| crystal | symmetry | system | method | remark | result |
|---|---|---|---|---|---|
| ordered Zr0.25Hf0.25Ti0.5N | C2/m, No. 12 | - | MACE-MPA-0 (machine-learned potential) | - | shear modulus (Hill average) 132.8 GPa; Young's modulus (Hill average) 338.9 GPa; highest zone-centre vibration of the computed cell 511.6 cm⁻¹; energy of mixing from ZrTi3N4 and ZrHf3N4 in the C2/m structure 7.875 meV/atom; Poisson's ratio (Hill average) 0.276; longitudinal speed of sound in a polycrystal 7.279 km/s |
| (11-20)-oriented SbAs surface | R3m, No. 160 | 18.3 Å slab | r2SCAN+D4 | doubtful: it includes the strain energy of another functional's geometry | surface energy 0.71 J/m2 |
| Hg2OI | C2/c | sheet, 2 layers | vdW-DF-cx | doubtful: the cells may differ in a second way, such as a distortion that only some of them made, so their differences needn't come from the stated change | electron affinity 3.95 eV |
| MgY | P-6m2, No. 187 | neutral C at an interstitial site (C_i), 24-atom supercell | PBEsol | doubtful: the cells may differ in a second way, such as a distortion that only some of them made, so their differences needn't come from the stated change | density of states within about 0.4 eV of the Fermi level 1.051 states/eV per atom |
| GeSiO4 | C2221 | (110) surface, 14.9 Å film | PW91 | - | ionization energy 8.03 eV |
| Pt5Pd2NiSi8 | Pm, No. 6 | - | MACE-MPA-0 (machine-learned potential) | - | shear modulus (Hill average) 68.12 GPa; Young's modulus (Hill average) 180.4 GPa |
| HfSnO4 | Cmmm, No. 65 | neutral Sn-on-Hf antisite (Sn_Hf), 24-atom supercell | HSE06@PBE | - | computed widest gap near the Fermi level 3.656 eV; computed gap between filled and empty levels 3.656 eV |
| Ca2CdGe | Fmmm | - | PET-OMAD-S (machine-learned potential) | - | bulk modulus 42 GPa |